First-principles data

Formula; Space group; Case; Method; Result
Ti5NbC3; C2/m; Hf_Ti center (site 2 of 4), 1 in 20; HSE06 hybrid DFT; substitution energy 0.36 eV
Mg2Zn3STe4; R3m; (11-20) surface, 6.4 Å film; DFT (PBEsol); computed band gap 1.80 eV
Hf4CuP; P4/mcc; (101) surface plane, 6.0 Å film; BEEF-vdW; density of states within about 0.2 eV of the Fermi level 1.133 states/eV per atom
MgZn4S3Te2; R3m; (11-20) surface plane, 8.0 Å film; HSE06 hybrid DFT; "mean distance to the nearest neighbour 2.402 Å; distance between the film's outermost nuclei 7.370 Å; shortest distance between two atoms 2.259 Å"